r²SCAN+D3(BJ) predicts that a (100)-oriented Ti₄N₃ surface (space group I4/mmm) (film thickness 4.2 Å) has a vacuum work function of 2.90 eV. HSE06 predicts that a thin (100)-oriented layer of BaAg₂GaGe (film thickness ~9 Å, plane indexed on the ordered lattice, Cu replacing the outermost Ag atoms) has a vacuum work function of 2.74 eV. HSE06 predicts that a thin (110)-oriented layer of Cs₂TcBr₆ (film thickness ~11 Å, plane indexed on the ordered lattice, I replacing the outermost Br atoms) (remark: doubtful: the cells may be in different spin or electronic states, so their differences needn't come from the stated change) has a vacuum work function of 5.63 eV. PBEsol predicts that a thin (101)-oriented layer of Pd₄Ag₃ (roughly 8 Å in thickness, a {771} face of the cubic parent, outermost silver substituted with magnesium) has a vacuum work function of 4.34 eV. rVV10 gives an atomically thin sheet of TiS₅ (space group Cmcm) (1L) a vacuum work function of 5.36 eV. rev-vdW-DF2 gives an atomically thin sheet of AgSbGa₂S₅ (space group P3m1) (N = 2 layers) (remark: doubtful) a vacuum work function of 4.21 eV. PBEsol predicts that a (110)-oriented HfTiCoIn surface (space group P4mm) (film thickness 6.3 Å) has a vacuum work function of 4.14 eV. PBEsol gives a thin (010)-oriented layer of RhCu₅ (ca. 7 Å thick, outermost copper exchanged for nickel) a vacuum work function of 5.10 eV. mBEEF predicts that a (112̄0)-oriented CoNiCuAl₂ surface (space group P3m1) (film thickness 5.9 Å) has a vacuum work function of 4.72 eV. r²SCAN+rVV10 gives a thin (110)-oriented layer of TiRu (thickness t ≈ 9 Å) a vacuum work function of 4.73 eV. r2SCAN predicts that a (110)-oriented Ti₂FePt surface (space group P4/mmm) (film thickness 4.0 Å) has a vacuum work function of 4.33 eV. PBEsol predicts that a (0001)-oriented La₂Pt₆Zn surface (space group P3̄m1) (film thickness 6.1 Å) (remark: doubtful) has a vacuum work function of 4.77 eV.